First-principles data

LiMnN [P4/nmm, tetragonal] by r2SCAN → highest magnetic moment on any atom 3.37 Bohr magnetons, magnetization 0.00 T, energy advantage of parallel spin alignment over the best alternative arrangement -732.5 meV per magnetic atom
Li3Gd5Pt3Te9 [P31m, trigonal] by r2SCAN+rVV10 (remark: the magnetic order is undecided) → total magnetic moment per atom 1.1 μB/atom